Calculated properties

We ran r2SCAN on Eu$_3$In$_2$O$_7$ (Cmc2$_1$) and found that its mean Bader atomic volume of europium is 16.4 Å³, its mean Bader atomic volume of indium is 11.4 Å³ and its mean Bader atomic volume of oxygen is 14.2 Å³.

We ran r2SCAN on Sc$_2$CoNi$_2$ (Immm) (remark: metallic, and in good metals electrons carry most of the heat) and found that its B/G is 5.45, its longitudinal sound velocity is 5.07 km s⁻¹, its transverse sound velocity is 1.95 km s⁻¹, its average sound velocity is 2.21 km s⁻¹, its Debye characteristic temperature is 265 K and its minimum lattice contribution to the thermal conductivity is 0.81 W m⁻¹ K⁻¹.

We ran r2SCAN+rVV10 shifted to the HSE06 gap on Tl5Nb2S4Br9 (Immm) and found that its calculated absorption onset energy minus bandgap is 0.49 eV, its photon energy hν at the 10 per micron onset of direct absorption is 3.65 eV, its α$_{dir}$(589 nm) is 0.00 per μm and its maximum theoretical PV efficiency for a 0.5-micrometer-thick absorber (direct absorption only) is 4.2 %.

We ran r2SCAN on LaPd2Zn (R-3m) and found that its DOS at the Fermi level is 0.46 per eV per atom.

When Ca$_2$Mg$_6$Zn (C2/m) is calculated with r2SCAN, the shortest Mg–Zn bond length is 2.69 Å, the NN Mg–Mg separation is 2.96 Å and the shortest Ca–Mg bond length is 3.32 Å.

We ran r2SCAN on AuGeAs (C2) and found that its valence-band separation E$_{v1}$ − E$_{v2}$ is 1.16 eV.

When C16H11CdIN2O (P-1) is calculated with r2SCAN+rVV10 shifted to the HSE06 gap, the n (λ = 589 nm, E at 45° to a) is 1.72, the refractive index at 589 nm in a direction 29° from the b axis is 2.05 and the refractive index (589 nm, 29° from c) is 2.73.

When ZnInGaSe3S (P1) is calculated with r2SCAN+rVV10 shifted to the HSE06 gap, the zero-frequency electronic refractive index is 2.52, the clamped-ion dielectric permittivity ε(∞) is 6.36, the refractive index at 589 nm is 2.72, the long-wavelength refractive-index anisotropy is 0.023, the Δn(589 nm) is 0.040 and the photon energy hν at the 1 per micron onset of direct absorption is 2.46 eV.

We ran r2SCAN on LaMg$_6$In$_2$ (P4/mmm) and found that its NN In–In separation is 2.77 Å, its shortest Mg–In bond length is 2.88 Å, its NN Mg–Mg separation is 3.17 Å and its shortest La–In bond length is 3.54 Å.

When AgRuF$_6$ (R-3) is calculated with r2SCAN, the B/G is 2.27, the longitudinal sound velocity is 2.39 km s⁻¹, the transverse sound velocity is 1.26 km s⁻¹, the average sound velocity is 1.41 km s⁻¹, the Debye characteristic temperature is 172 K and the minimum lattice contribution to the thermal conductivity is 0.46 W m⁻¹ K⁻¹.

When C$_{28}$H$_{38}$Cl$_2$Cu$_2$N$_2$P$_2$PtS$_2$ (P-1) is calculated with r2SCAN+rVV10, the electron density-of-states effective mass is 3.9 mₑ, the effective density of states in the conduction band at 300 K is 1.9e+20 cm^-3, the energy separation to the next conduction band is 0.42 eV, the hole eff. mass is 2.8 mₑ, the effective hole mass for density of states calculations is 4.1 mₑ and the effective density of states at the valence band edge at 300 K is 2.1e+20 cm^-3.

When ordered ScTa$_{0.5}$Nb$_{0.5}$Ge (P-4m2) is calculated with r2SCAN, the d(log moment)/d(log volume) is 0.79 and the inverse volume compressibility is 124 GPa.